First-principles data

At the DFT (r2SCAN) level, a neutral As vacancy (site 5 of 7) in In6AlAs7 [P1, #1] (periodic cell with 28 atoms) shows an average outward displacement of the defect's nearest neighbors of -0.230 Å and a maximum change in position of a host atom of 0.689 Å. According to DFT-PBE, the (110) surface of CdZnTe2 [I-42d] (4.4 Å film) has a surface formation energy of 0.21 J m⁻².